DFT results

1T-HfSe₂, under biaxial strain of -1.5% in the (0001) plane, other dimensions fixed | DFT-LDA | lowest optical phonon at the zone centre (negative if imaginary): 105.5 cm⁻¹
BCoHf (P6̄2m, #189) | MACE-MPA-0 (machine-learned potential) | lowest optical phonon at the zone centre (negative if imaginary): 109.4 cm⁻¹
GaInNSb (Pmm2, #25) | PET-OMat-S (machine-learned potential) | lowest optical phonon at the zone centre (negative if imaginary): 58.45 cm⁻¹
theta-NTa (P6̄m2, #187), +1.5% biaxial strain parallel to (0001) | SevenNet-0 (machine-learned potential) | lowest optical phonon at the zone centre (negative if imaginary): 418.0 cm⁻¹
Ta2VTiSi4 (Pmm2) | PET-OMAD-S (machine-learned potential) | lowest optical phonon at the zone centre (negative if imaginary): 104.9 cm⁻¹
AgLi₂ (P6/mmm, #191), with the lattice vectors of Li₂Pt | PET-MAD-S 1.6 (machine-learned potential) | lowest optical phonon at the zone centre (negative if imaginary): -96.45 cm⁻¹
Ag₂K₂SeTe (P4mm, #99) | DFT (PBEsol) | lowest optical phonon at the zone centre (negative if imaginary): 22.38 cm⁻¹
NaSb₂Te₄Tl (C2/m, #12) | PET-OMAD-S (machine-learned potential) | lowest optical phonon at the zone centre (negative if imaginary): 45.32 cm⁻¹
WO3 (Cmcm), -3% uniaxial strain along [100], other dimensions held | r2SCAN meta-GGA | lowest optical phonon at the zone centre (negative if imaginary): -89.49 cm⁻¹
MgZnO2 (P3m1) | DFT (PBEsol) | lowest optical phonon at the zone centre (negative if imaginary): 131.1 cm⁻¹ | mean electronic relative permittivity: 3.802
antifluorite Li2Se (Fm-3m), +1.5% biaxial strain in the (110) plane | DFT (PBE) | lowest optical phonon at the zone centre (negative if imaginary): 250.4 cm⁻¹ | mean electronic relative permittivity: 4.334 | long-wavelength refractive index (mean over directions): 2.082
Se₂Ta, freestanding sheet, uniaxial Δa/a0 = +1.5% at fixed transverse dimensions, with a the shortest lattice vector | r2SCAN meta-GGA | lowest optical phonon at the zone centre (negative if imaginary): 133.2 cm⁻¹
ordered Si₀.₅Ge₀.₅ (Imm2, #44), under biaxial strain of -2.25% in the (100) plane, other dimensions fixed | Tersoff (force field) | lowest optical phonon at the zone centre (negative if imaginary): 152.3 cm⁻¹
HgSe₆Zn₅ (P3m1, #156) | Stillinger-Weber (force field) | lowest optical phonon at the zone centre (negative if imaginary): 29.63 cm⁻¹
CaMg2AsBi (P3m1) | PET-OMat-S+D3(BJ) (machine-learned potential) | lowest optical phonon at the zone centre (negative if imaginary): 81.96 cm⁻¹
AgAl₄Cu₁₁ (P4̄m2, #115) | EAM (force field) (remark: doubtful: it relaxed to a cell whose proportions differ from the given one's by over 8%) | lowest optical phonon at the zone centre (negative if imaginary): 56.84 cm⁻¹
GeMgS₆Y₂ (P6̄m2, #187) | PET-MAD-S 1.6 (machine-learned potential) | lowest optical phonon at the zone centre (negative if imaginary): -53.26 cm⁻¹
ordered Al₀.₇₅In₀.₂₅ (Pm3̄m, #221), +0.75% biaxial strain parallel to (111) | MACE-MPA-0 (machine-learned potential) | lowest optical phonon at the zone centre (negative if imaginary): 93.53 cm⁻¹
AlGa₃P₃Sb (P3m1, #156) | DFT-LDA | lowest optical phonon at the zone centre (negative if imaginary): 43.50 cm⁻¹
chalcopyrite As₂CdSi | r2SCAN meta-GGA | lowest optical phonon at the zone centre (negative if imaginary): 51.11 cm⁻¹
ZnCdTe2 (P-4m2), +3.6% biaxial strain in the (001) plane | PBEsol+D3(BJ)+U | lowest optical phonon at the zone centre (negative if imaginary): 40.33 cm⁻¹
AsBInN (P6̄m2, #187) | PBE+D4 | lowest optical phonon at the zone centre (negative if imaginary): -99.61 cm⁻¹
β-quartz O₂Si | DFT (PBEsol) | lowest optical phonon at the zone centre (negative if imaginary): -65.14 cm⁻¹ | mean electronic relative permittivity: 2.370; vs observed: O2Si (amorphous): electronic permittivity 2.13 (293 K, square of refractive index)
TaCr5N6 (C2/m) | MACE-MPA-0 (machine-learned potential) | lowest optical phonon at the zone centre (negative if imaginary): 76.21 cm⁻¹
Ge3P4 (P31c) | DFT (PBEsol) | lowest optical phonon at the zone centre (negative if imaginary): 51.56 cm⁻¹
Al₉Ni₂Pt (P4/mmm, #123) | PET-OMat-S (machine-learned potential) | lowest optical phonon at the zone centre (negative if imaginary): 38.32 cm⁻¹
MgPbSSe (P4/mmm, #123) | SevenNet-l3i5 (machine-learned potential) | lowest optical phonon at the zone centre (negative if imaginary): -125.2 cm⁻¹
WMoS4, sheet, +2% biaxial strain in its plane | DFT (PBE) | lowest optical phonon at the zone centre (negative if imaginary): 136.0 cm⁻¹
AlB2-type HfB2 (P6/mmm), +3% uniaxial strain along [0001] | DFT (PBE) | lowest optical phonon at the zone centre (negative if imaginary): 416.1 cm⁻¹
Br₂Mn, freestanding sheet, +1% in-plane biaxial strain | DFT (PBE) | lowest optical phonon at the zone centre (negative if imaginary): 77.25 cm⁻¹
GeHfO₈Si₂ (Pm, #6) | DFT (PBEsol) | lowest optical phonon at the zone centre (negative if imaginary): 83.17 cm⁻¹
SnSi5Ge6 (C2) | PET-OMAD-S (machine-learned potential) | lowest optical phonon at the zone centre (negative if imaginary): 62.17 cm⁻¹